GaN channel with an a-Ho0.8Zr0.2O1.37N0.15 dielectric
functional: r²SCAN
remark: a learned potential made the glass
dielectric film density: 7.896 g/cm^3
optical dielectric constant of the insulator: 4.147

In(101)/Hf-terminated SrHfO3(101) (orthorhombic perovskite type) interface
functional: r²SCAN+rVV10
remark: this method failed a lab check: a work of adhesion's change between two substrates
interfacial cleavage energy: 0.75 J/m²
interfacial work of adhesion (bounded above by 2γ of the metal): 0.75 J/m²
equilibrium contact angle: 63 deg

R-3 CaSnO3(0001) contacted by Fm-3m LaTe(100)
functional: r²SCAN+rVV10 with HSE06 band edges
remark: this method failed a lab check: a barrier's change between two metals on one substrate
Φ_Bn: -0.35 eV
Φ_Bp: 5.15 eV

C2/c CaGa4O7(20-1) on R-3c MgCO3(10-14)
functional: r²SCAN+rVV10
work of separation (WoS): 0.94 J/m²
shortest film–substrate distance: 1.99 Å
interface dipole: -0.12 eV